{"compound": "otherwise H-passivated Si(111) surface", "system": "reaction BCl3(g) → BCl2* + Cl* (dissociative adsorption) at two neighbouring top atoms (bare Si and bare Si), surface cell area 1.15 nm²", "method": "r2SCAN+rVV10", "remark": "this method missed its lab check on barriers; no saddle was found", "E_act, measured from the start of the reaction coordinate [eV]": 0.00}
{"compound": "adsorbed H atom on the Si-terminated tetragonal MoSi2(112) surface precovered with 16.9 Si atoms/nm²", "system": "1.24 nm² surface supercell", "method": "r2SCAN+rVV10//rev-vdW-DF2", "remark": "the same calculation in rev-vdW-DF2 missed its lab check on clean surfaces; the surface itself rearranges; the layer rearranges into a lower form than its reference; the layer has a lower arrangement that the search missed", "formation energy referenced to gas-phase H2 [eV]": -0.82, "change in adsorption energy relative to the clean surface (positive = weaker binding) [eV]": -0.20}
{"compound": "InGaZnO4 (R3m) with Hf on 11.1% of the In sites (1.4×10²¹ cm⁻³)", "system": "crystal with Ga and Zn in separate layers, periodic array of neutral dopants, at the undoped r2SCAN lattice, site symmetry m", "method": "r2SCAN", "remark": "not checked against measurements; another form is close in energy, and other methods may prefer it", "average relative change in lattice parameter for an unconstrained cell [%]": 0.167, "Δc/c upon cell relaxation [%]": 0.222, "relative change in lattice parameter perpendicular to c at zero stress [%]": 0.139, "dopant-induced linear strain normalized to dopant density [Å^3]": 1.23, "calculated lattice-strain contribution to the doping-induced band gap change [eV]": -0.021}
{"compound": "H-transfer step from adsorbed CH3C(O)2CHC(CH3)O to the Mo(110) surface, CH3C(O)2CHC(CH3)O* → CH3C(O)2CHC(CH2)O* + H*", "method": "harmonic transition-state theory on optB88-vdW//rev-vdW-DF2", "remark": "the same calculation in rev-vdW-DF2 missed its lab check on barriers", "log10(kf/s⁻¹) at 200 °C": 8.7, "log10(kf/s⁻¹) at 300 °C": 9.4, "log10(kf/s⁻¹) at 400 °C": 9.9, "log10 of the reverse rate constant in s⁻¹ at 300 °C, per site at unit coverages": 5.0}